LuScS2Br2 [Pmm2, No. 25] | r2SCAN+rVV10 | number of electrons in occupied 4p states per Br atom: 5.4 | DOS-weighted average of E − E_VBM over occupied Br 4p states: -1.95 eV
LaRhGa [Pnma] | r2SCAN meta-GGA | number of electrons in occupied 4s states per Ga atom: 1.2 | centre of gravity of the occupied Ga 4s states with respect to the Fermi energy: -6.57 eV | number of electrons in occupied 4p states per Ga atom: 1.9 | centre of gravity of the occupied Ga 4p states with respect to the Fermi energy: -2.45 eV
Sr2RhZn3 [Pmm2] | r2SCAN meta-GGA | number of electrons in occupied 4d states per Rh atom: 9.0 | centre of gravity of the occupied Rh 4d states with respect to the Fermi energy: -1.78 eV | number of electrons in occupied 3d states per Zn atom: 10 | centre of gravity of the occupied Zn 3d states with respect to the Fermi energy: -7.40 eV
Zr2FeIr3Si4 [P-4m2, No. 115] | r2SCAN meta-GGA | number of electrons in occupied 3p states per Si atom: 2.9 | centre of gravity of the occupied Si 3p states with respect to the Fermi energy: -4.36 eV
Y2TiRh4As3 [P-4m2, No. 115] | r2SCAN meta-GGA | number of electrons in occupied 4s states per As atom: 1.5 | centre of gravity of the occupied As 4s states with respect to the Fermi energy: -12.28 eV | number of electrons in occupied 4p states per As atom: 3.6 | centre of gravity of the occupied As 4p states with respect to the Fermi energy: -4.54 eV
Pd6PtZn [P4/mmm, No. 123] | r2SCAN meta-GGA | number of electrons in occupied 4d states per Pd atom: 9.3 | centre of gravity of the occupied Pd 4d states with respect to the Fermi energy: -2.64 eV | number of electrons in occupied 5d states per Pt atom: 9.0 | centre of gravity of the occupied Pt 5d states with respect to the Fermi energy: -2.88 eV | number of electrons in occupied 3d states per Zn atom: 10 | centre of gravity of the occupied Zn 3d states with respect to the Fermi energy: -6.95 eV
C18H20N2NiO4 [P-1, No. 2] | r2SCAN+rVV10 | number of electrons in occupied 2p states per C atom: 2.7 | DOS-weighted average of E − E_VBM over occupied C 2p states: -5.57 eV | number of electrons in occupied 2p states per O atom: 4.5 | DOS-weighted average of E − E_VBM over occupied O 2p states: -5.46 eV
Bi6Zn3Fe4O24 [P-1] | r2SCAN+U | number of electrons in occupied 6s states per Bi atom: 1.0 | DOS-weighted average of E − E_VBM over occupied Bi 6s states: -9.29 eV | number of electrons in occupied 6p states per Bi atom: 1.1 | DOS-weighted average of E − E_VBM over occupied Bi 6p states: -4.35 eV | number of electrons in occupied 3d states per Zn atom: 9.9 | DOS-weighted average of E − E_VBM over occupied Zn 3d states: -4.70 eV
CuIn2Se3S [P1, No. 1] | r2SCAN+rVV10 | number of electrons in occupied 3d states per Cu atom: 9.6 | centre of gravity of the occupied Cu 3d states with respect to the Fermi energy: -2.04 eV | number of electrons in occupied 5s states per In atom: 1.0 | centre of gravity of the occupied In 5s states with respect to the Fermi energy: -6.06 eV | number of electrons in occupied 5p states per In atom: 1.6 | number of electrons in occupied 4p states per Se atom: 4.5
Ti3NiSi3 [C2/m, No. 12] | r2SCAN meta-GGA | number of electrons in occupied 3d states per Ti atom: 3.0 | centre of gravity of the occupied Ti 3d states with respect to the Fermi energy: -1.91 eV | number of electrons in occupied 3d states per Ni atom: 8.9 | centre of gravity of the occupied Ni 3d states with respect to the Fermi energy: -2.74 eV | number of electrons in occupied 3p states per Si atom: 3.1 | centre of gravity of the occupied Si 3p states with respect to the Fermi energy: -3.85 eV
C16H15N3O [P-1, No. 2] | r2SCAN+rVV10 | number of electrons in occupied 2p states per N atom: 3.7 | DOS-weighted average of E − E_VBM over occupied N 2p states: -6.13 eV
Li2InSbI6 [R-3] | r2SCAN+rVV10 | number of electrons in occupied 5p states per I atom: 5.4 | DOS-weighted average of E − E_VBM over occupied I 5p states: -2.62 eV
Cs6AgI5 [C2/m, No. 12] | r2SCAN+rVV10 | number of electrons in occupied 5p states per Cs atom: 6.0 | DOS-weighted average of E − E_VBM over occupied Cs 5p states: -8.51 eV | number of electrons in occupied 4d states per Ag atom: 10 | DOS-weighted average of E − E_VBM over occupied Ag 4d states: -2.58 eV | number of electrons in occupied 5p states per I atom: 5.8 | DOS-weighted average of E − E_VBM over occupied I 5p states: -2.01 eV
Pd2HfIn [P4/mmm, No. 123] | r2SCAN meta-GGA | number of electrons in occupied 4d states per Pd atom: 9.2 | centre of gravity of the occupied Pd 4d states with respect to the Fermi energy: -3.66 eV | number of electrons in occupied 5d states per Hf atom: 2.8 | centre of gravity of the occupied Hf 5d states with respect to the Fermi energy: -3.02 eV | number of electrons in occupied 5s states per In atom: 1.1 | centre of gravity of the occupied In 5s states with respect to the Fermi energy: -6.02 eV
Co5Rh [C2/m, No. 12] | r2SCAN meta-GGA | number of electrons in occupied 3d states per Co atom: 7.7 | centre of gravity of the occupied Co 3d states with respect to the Fermi energy: -3.29 eV | number of electrons in occupied 4d states per Rh atom: 8.4 | centre of gravity of the occupied Rh 4d states with respect to the Fermi energy: -3.26 eV
Ta2GeC [R3m, No. 160] | r2SCAN meta-GGA | number of electrons in occupied 2p states per C atom: 3.3 | centre of gravity of the occupied C 2p states with respect to the Fermi energy: -5.40 eV